DFT-PBEsol predicts that Re5In in Cmmm has a formation energy per atom of 0.36 eV atom⁻¹.
DFT-HSE06 predicts that Ba$_{2}$ZnSeO$_{6}$ in R$\bar{3}$m has a V/N of 13.2 A^3/atom.